Calculated properties

1. Pt3Be2Zn (P4/mmm), (001) surface: RPBE H adsorption energy (RPBE) -0.11 eV
2. Sr4Hf3TiO12 (P-1): r²SCAN for the defects, against the other code's G0W0 band edges p-type pinning energy E_pin(p) − E_VBM(G₀W₀) 1.57 eV
3. LiGe3AsTe5 (R3m): HSE06+D3 computed E_gap 0.58 eV
4. pyrochlore La2Ir2O7, (111) face: GGA-PBEsol surface formation energy 1.13 J/m2
5. Sc8NiCu2 (C2/m): r²SCAN average energy of a set of vacancies 1.48 eV
6. MgHgSn2As4 (I-4), (110) face: r²SCAN+rVV10 surface formation energy 0.68 J/m2
7. Zr4ZnO2 (Cmcm), (130) face: r²SCAN E_ads(H) from r2SCAN -1.40 eV
8. BaSr4Au2O8 (I4/mmm): HSE computed E_gap 3.01 eV
9. InSiTe3 (P-31m), F_{i} defect: the study of a defect (r²SCAN+rVV10, against HSE06's band edges) energy of formation of the defect with the Fermi energy at the gap centre, in the growth limit that favours it 1.42 eV, formation energy of the interstitial with the Fermi level at midgap, referenced to the pure element -2.72 eV
10. Ba5CdTa36O96 (C2): r²SCAN density ρ 8.17 g/cm^3, energy above the convex hull of competing phases 10 meV atom⁻¹, cohesive energy 7.25 eV per atom
11. Ba4O3(OH)2 (P-3m1): r²SCAN net magnetic moment μ 0.00 μB per atom
12. Hf2Ni2Pd (P4/mbm), (100) face, no spin: r²SCAN surface formation energy 2.15 J/m2
13. Ti3GeO8 (Immm): HSE computed E_gap 3.13 eV
14. AgAlSeS (Cc): HSE computed E_gap 2.68 eV
15. As2TeSe2 (C2/m), (100) face: r²SCAN+rVV10 surface formation energy 0.21 J/m2
16. ZnVO(PO4) (C2/c): r²SCAN+U computed E_g (direct) 1.37 eV